Simulation summary

RPA@r2SCAN gives SrCaAuSb [F4̄3m, #216] a formation energy of -1.0 eV per atom.

DFT-LDA gives BaYPd₂P₂ [P3̄m1, #164] a formation energy of -1.2 eV per atom.

r2SCAN+D3(BJ) gives ordered Mg₀.₆Zn₀.₄O [R3̄m, #166] (remark: doubtful: it includes the strain energy of another functional's geometry) a formation energy of -2.5 eV per atom.

PET-OMat-S+D3(BJ) (machine-learned potential) predicts that NaIrSe₂ [R3̄m, #166] has a formation energy of -0.6 eV per atom.